DFT results

Within harmonic transition-state theory on optB88-vdW//rev-vdW-DF2, the reaction Mo(acac)2* + O* → Mo(acac)* + CH3C(O)2CHC(CH3)O* on Mo(110) (acac: acetylacetonate) (remark: the same calculation in rev-vdW-DF2 missed its lab check on barriers; the saddle has no imaginary mode on a rigid slab; the saddle is only one stage's, and another may be higher; DFT didn't follow the whole path) is found to have a log10 of the forward rate constant in s⁻¹ (200 °C, per site at unit coverages) of -18.8, a log10 of the forward rate constant in s⁻¹ (300 °C, per site at unit coverages) of -13.5, a log10 of the forward rate constant in s⁻¹ (400 °C, per site at unit coverages) of -9.8 and a log10 of the backward rate constant in s⁻¹ (300 °C, per site at unit coverages) of 0.6.
Within RPBE ΔSCF on r²SCAN+rVV10 geometries, a surface W atom (bonded to 10 W, and to N of the adsorbate; 0.1 Å above the adsorbate-free surface's top heavy atom) beside intact adsorbed SiMe3(NMe2) on W(110) (clean surface) (at a coverage of 0.88/nm²) (remark: its lab check passed, but had no case like this) is found to have a core-level W 4f7/2 binding energy (from the Fermi level, calibrated to one measured line) of 31.29 eV and a core-level W 4f7/2 binding-energy shift (relative to the substrate's own line) of -0.10 eV.
intermetallic CaAu2 (#74) (relaxed using the r2SCAN functional, a the shortest axis and c the longest) was studied in PBEsol + Boltzmann transport with a constant mean free path (remark: the same calculation in r2SCAN missed its lab check), where its ordinary weak-field Hall coefficient at 295 K (negative if electron-like) (field along a) equals -6.02 ×10⁻¹⁰ m³/C, its ordinary weak-field Hall coefficient at 295 K (negative if electron-like) (field along b) equals -2.39 ×10⁻¹⁰ m³/C, its ordinary weak-field Hall coefficient at 295 K (negative if electron-like) (field along c) equals -3.34 ×10⁻¹⁰ m³/C and its ordinary weak-field Hall coefficient at 295 K (negative if electron-like) (averaged over directions) equals -3.92 ×10⁻¹⁰ m³/C.
the reaction CH3OH* → CH2OH* + H* on Ru(0001) precovered with 1.3 (EtCp) per nm² (1.59 nm² cell) was studied in optB88-vdW//rev-vdW-DF2 (remark: the same calculation in rev-vdW-DF2 missed its lab check on clean surfaces' barriers), where its activation barrier from the adsorbed reactant equals 0.85 eV and its reverse activation barrier from the separately adsorbed products equals 0.91 eV.
Within one-shot HSE06 on r²SCAN+rVV10 orbitals and geometries, a free-standing ZrO2 slab (parent phase: polar orthorhombic Pca21, orientation: (001), cation layers: 8) (polar axis ∥ c, 2 (O → 2 F)/27 Å² on each face, +/− faces defined by as-cut P) (remark: not checked against measurements) is found to have an energy of the crystal that it was cut from relative to the bulk monoclinic (P21/c) phase of 62.4 meV per cation.
Within r²SCAN+rVV10, the reaction Si-O + H2O → Si-OH + H-O of one molecule with one Si-O bond in amorphous SiO2 structure of typical density obtained via bond-switching moves (no molecule present yet, one scissile bond of 1.63 Å chosen for a low-energy TS, Si to be attacked linked to 4 O, leaving-group O linked to 2 Si at 130° to that bond) (remark: the glass is a bond-switching model) is found to have a Bader charge of the attacked Si of 3.26 e and a Bader charge of the leaving O of -1.62 e.
hydrolytic cleavage of the gallium–arsenic bond of the GaAs model compound Ga(OH)2(H2O)-AsH2 by H3O⁺ in aqueous acid (hydrolysis reaction, 6 additional explicit waters, etchant concentration 1 mol/L) was studied in ωB97M-V/SMD//B3LYP-D4 (remark: this method missed its lab check; in ωB97M-V/SMD it lies below a neighboring minimum, so is no barrier from that side; includes the metal's uptake of water; the metal may hold too few waters), where its Gibbs energy of the second transition state relative to the separated reactants (Ga-As breaks, 25 °C) equals -4.9 kJ/mol.
Within DD-PBE0, molecular N2 trapped interstitially in an amorphous In/Ga/Zn oxide, In:Ga:Zn = 2:3:1 (vs. gas-phase N2, Fermi level set to the CB edge, site by a void, relaxed structure for q = 0: N2 molecule, r(N–Zn) = 2.23 Å at one end, no N–metal bond at the other) (remark: a learned potential made the glass; not checked against measurements; without dispersion; one site in one model) is found to have a formation energy (charge 0) of 2.25 eV.
A Zn atom (with a share of the trapped electrons; neighbours O at 1.98, 2.01 and 2.08 Å; nearest metal Ga at 2.50 Å; 1.42 Å from the defect) at an O vacancy holding one H (charge -1; as H on metal; the missing O was bonded to 2 Ga and 1 Zn; nearest metals Zn at 1.4 Å, Ga at 1.4 Å, Ga at 2.0 Å, Zn at 3.4 Å and Zn at 3.7 Å) in amorphous InGaZnO4 generated with a cooling rate of 3 K/ps was studied in HSE06 ΔSCF on r²SCAN geometries (remark: not checked against measurements; a learned potential made the glass; it may ionize in a larger cell; metals trap two of the electrons, and in HSE06 such forms are almost never as stable as charge +1; without the cell's charged background, about 0.2 eV higher per unit of positive charge), where its core-level Zn 2p binding-energy shift (relative to its element's mean in the defect-free film) equals -0.42 eV.
A Cl atom (in ClMoO2; bonded to Mo, and to Zn of the surface) of the adsorbed product of the step O-H* + MoO2Cl2 → O-MoO2Cl* + HCl on (0001)-oriented wurtzite-phase ZnO, surface-hydroxylated to 5.6 bridging OH groups/nm² (at a coverage of 0.92/nm²) was studied in r²SCAN ΔSCF on r²SCAN+rVV10 geometries (remark: not checked against measurements; the slab has an unscreened polarization field; the product may have lower forms), where its core-level Cl 2p3/2 binding-energy shift (relative to Cl bonded to Mo in gaseous MoO2Cl2) equals -4.81 eV, its initial-state part of the Cl 2p3/2 shift (relative to Cl bonded to Mo in gaseous MoO2Cl2) equals -3.46 eV and its final-state (screening) part of the Cl 2p3/2 shift (relative to Cl bonded to Mo in gaseous MoO2Cl2) equals -1.35 eV.
The reaction O-H* + RuCp2 → O-Ru(C5H5)* + CpH (first ligand exchange) on hydroxylated monoclinic HfO2(-111) surface with terminal and bridging OH densities of 2.3 and 2.3 nm⁻², respectively (A = 1.31 nm² per surface cell) was studied in rev-vdW-DF2//r²SCAN+rVV10 (remark: not checked against measurements; the reference surface relaxed to a lower form), where its adsorption energy before reaction (negative if bound) equals -0.64 eV, its reaction energy (from the separated reactants to the separated products) equals 2.11 eV, its reaction energy (from the separated reactants to the separated products, at the best site found) equals 0.91 eV, its reaction energy (from the separated reactants to the adsorbed products, before desorption) equals 0.70 eV and its desorption energy of the gaseous product equals 1.41 eV.
The reaction SiH2* → SiH* + H* (decomposition of an adsorbed fragment; the group's H moves to a surface Si atom that is two bonds from its site) bridging the two atoms of one dimer (Si and Si) on otherwise adsorbate-free Si(001)-2×1 at −3.0% in-plane strain (A = 2.22 nm² per surface cell) was studied in r²SCAN+rVV10 (remark: the path was followed in a higher electronic state), where its zero-point correction to the reaction energy equals -0.02 eV.
Within r²SCAN+rVV10//rev-vdW-DF2, CH3C(N)NCH2* on Cu(111) (remark: the same calculation in rev-vdW-DF2 missed its lab check) is found to have a formation energy (against CH4(g), NH3(g) and H2(g)) of 4.85 eV.
a 3-atom Sb cluster on bare TiN(111), ending in Ti (lowest form found, unreacted with the surface) was studied in r²SCAN+rVV10 (remark: this method missed its lab check; the slab's magnetism may be an artefact), where its binding energy per atom against isolated adatoms (positive if bound) equals 0.02 eV, its energy to detach one atom as an isolated adatom equals 0.06 eV and its binding energy per atom against free atoms (positive if bound) equals 4.85 eV.
WHF3 → WF3 + H (gas phase) was studied in r²SCAN-D4//ωB97X-D3(BJ) (remark: not checked against measurements; a ground state's spin is unsure), where its bond dissociation energy at 0 K equals 2.86 eV.
Within DFT-HSE06, an O vacancy near the interface of HfO2/SiO2 on Si(001) (2.6 Å into the amorphous SiO2 from interface 1, the upper (001) face of Si against SiO2, total charge 0, reaction: among the atoms of Si-Si + HF, a step that breaks F-H and forms Hf-O, O-Hf, Si-H and Si-F) (remark: one path at one site in one model; a more direct path may be much lower; not checked against measurements) is found to have a reverse barrier of 4.56 eV.
Si_Nb in zeta-Nb2O5 was studied in DFT-HSE06 (remark: the host's gap is unsure; not checked against measurements), where its transition level above valence band (+3/-1) equals 1.78 eV and its transition level below conduction band (+3/-1) equals 2.39 eV.
the reaction RhCl(CO)2* → RhCl(CO)* + CO* on Rh(111) was studied in RPBE//rev-vdW-DF2 (remark: this method puts whole depositions too far uphill), where its reaction energy (each species adsorbed separately) equals -0.46 eV.
Within r²SCAN+rVV10, the tetragonal polymorph of ZrO2 (P42/nmc) with 12.5% of its cation sites taken by Y and 6.25% by Mo (stress-free, Zr26Y4Mo2O64 SQS supercell, one configuration) is found to have a mean Bader charge of Y of 2.26 e, a mean Bader charge of Zr of 2.70 e, a mean Bader charge of Mo of 2.83 e and a mean Bader charge of O of -1.32 e.
The initial uptake of bis(ethylcyclopentadienyl)ruthenium after the inhibitor trimethoxy(propyl)silane (100 Pa; a full layer wherever it stays) on pristine Ru(0001) against a methylated amorphous SiO2 model of SiOCH bearing 2.8 Si-CH3 and 1.4 OH groups per nm² (precursor pressure at the surface 10 Pa) was studied in transition-state theory on optB88-vdW//r²SCAN+rVV10 (no better than guessing on published processes) (remark: r2SCAN+rVV10 missed its lab check on sticking probabilities; first steps on ideal surfaces, not a film's selectivity; one patch of a glass that a learned potential made; the limits are for a further step that takes 1 s or no time; the slab may have a lower form; this approach missed its lab check on selectivity; uptake on Ru(0001) is rough; uptake on SiOCH may be too high), where its lower limit of log10 of the uptake rate on Ru(0001) over that on SiOCH (150 °C) equals -2.9 and its upper limit of log10 of the uptake rate on Ru(0001) over that on SiOCH (150 °C) equals 0.8.
Cl atom elimination from WCl2Br2 upon gas-phase electron capture to leave the WClBr2⁻ anion was studied in CCSD(T)//ωB97X-D3(BJ) (remark: not checked against measurements), where its thermochemical threshold energy at 0 K equals 1.75 eV.
Within binary-encounter-Bethe (BEB) theory on Hartree-Fock orbitals with an ωB97M-V threshold, gaseous GeCl3I (name: trichloroiodogermane) (remark: not checked against measurements) is found to have an electron-impact ionization rate coefficient (Maxwellian electrons, kT = 2 eV) of 4.1e-16 m³/s, an electron-impact ionization rate coefficient (Maxwellian electrons, kT = 3 eV) of 3.6e-15 m³/s, an electron-impact ionization rate coefficient (Maxwellian electrons, kT = 5 eV) of 2.4e-14 m³/s and an electron-impact ionization rate coefficient (Maxwellian electrons, kT = 10 eV) of 1.2e-13 m³/s.
solid Co(tBu-amd)2 (molecular crystal, space group Aea2, 2 formula units per primitive cell) was studied in PBE0-D4//rev-vdW-DF2 (remark: the same calculation in rev-vdW-DF2 missed its lab check on differences between like compounds; melting and decomposition are ignored; this method overstates metal-organics' vapor pressures, on average over tenfold; a very soft mode may overstate the entropy and pressure), where its log10 of the vapor pressure in Pa (25 °C) equals 2.7, its log10 of the vapor pressure in Pa (75 °C) equals 5.1, its log10 of the vapor pressure in Pa (125 °C) equals 7.0 and its sublimation temperature at a vapor pressure of 1 Torr equals 289 K.
Within LAK, intermetallic BaIn (#63) (at the r2SCAN equilibrium geometry, lattice constants ordered c < a < b) is found to have a ballistic conductance per area (across the (111) plane) of 0.132 ×10¹⁵ S/m².
Within scalar-relativistic MP2, an isolated system of one neutral titanium atom and one neutral xenon atom (lowest-lying state found, unrestricted orbitals) (remark: less sure, as one determinant describes the pair poorly; unlike r2SCAN's) is found to have a net number of unpaired spins (2 Å apart) of 2.
Within r²SCAN+rVV10, a zero-bias MIM junction of FE Hf0.5Zr0.5O2(001) (Pca2_1) with W(110) on both sides (8 cation planes thick, ordered alloy, bcc W strained to fit the film, abrupt single-domain model, polarization counted from cubic fluorite, with 1/6 O removed for each outermost cation at its top interface, polarized toward the top interface, planes counted from the interface that the polarization points away from) (remark: not checked against measurements) is found to have a mean cation Bader charge in cation plane 7 of 2.66 e and a mean cation Bader charge in cation plane 8 of 2.21 e.
Within RPBE//r²SCAN+rVV10, the reaction Hf-N-H* + SiH2I2 → Hf-N-SiH2I* + HI (next cycle's ligand exchange; following N-H* + HfCl4 → N-HfCl3* + HCl and then N-HfCl3* + NH3 → N-HfCl2(NH2)* + HCl and then N-HfCl2(NH2)* + NH3 → N-HfCl(NH2)2* + HCl and then N-HfCl(NH2)2* + NH3 → N-Hf(NH2)3* + HCl; the grafted Hf is bonded to one N and two NH2 of the surface) on β-Si3N4(0001) with 6.0 NH2 and 6.0 NH per nm² (1.50 nm² cell) (remark: r2SCAN+rVV10 missed its lab check on barriers; a higher saddle may lie on the way) is found to have an activation barrier (from the adsorbed state) of 1.15 eV, a transition-state energy (relative to the separated reactants) of 0.47 eV, a reverse barrier (from the adsorbed products) of 1.66 eV and an overall barrier (largest rise from any state to a later one, desorption included) of 1.35 eV.
Within transition-state theory on rev-vdW-DF2//r²SCAN+rVV10, the reaction O-H* + SiH3Cl → O-SiH2Cl* + H2 on amorphous Al2O3 with 7.2 OH/nm² (A = 1.11 nm², P = 10 Pa) (remark: this method missed its lab check on sticking probabilities; a higher saddle may lie on the way; includes a surface proton's move; one patch of a glass that a learned potential made; other bonds change too; the slab has a lower form; with estimated vibrations) is found to have a log10 of the rate constant of the reaction from the adsorbed state in s⁻¹ (250 °C) of 3.7.
Within HSE06 on r²SCAN geometries, O replacing N at the I2 fault, (0001) plane, in InN (indium nitride) (#186) (q = +1) (remark: not checked against measurements) is found to have a segregation energy (on the site nearest the fault plane, negative if bound, from the side of the polar fault on which the guest's energy is lower) of 0.082 eV and a segregation energy (on the lowest site near the fault, negative if bound, from the side of the polar fault on which the guest's energy is lower) of -0.006 eV.
Within PBE0-D3(BJ), gaseous Si(nPr)(NMe2)3 is found to have a Si-C distance (centre to ligand) of 1.876 Å, a Si-N distance (centre to ligand) of 1.727 Å, an intrinsic atomic orbital charge on the central Si of 1.41 e and a Bader charge on the central Si of 3.07 e.
the bond scission of adsorbed Ir(CH2CHCH2)3 that gives Ir(CH2CHCH2)2(CH2CHCH)* and H* on iridium (111) was studied in r²SCAN+rVV10//rev-vdW-DF2 (remark: this method puts whole depositions too far uphill), where its reaction energy (each species adsorbed separately) equals -3.11 eV.
the aqueous HF + Si(OH)3(OGe(OH)3) reaction that gives SiF(OH)3 + Ge(OH)4 (non-ionized species at 1 mol·L⁻¹ in pure water, solvent not modeled explicitly) was studied in r²SCAN-D4/SMD//B3LYP-D4 (remark: checked against only a few measurements; the continuum hydrates HF too weakly), where its Gibbs energy of reaction at 25 °C equals -41.7 kJ/mol.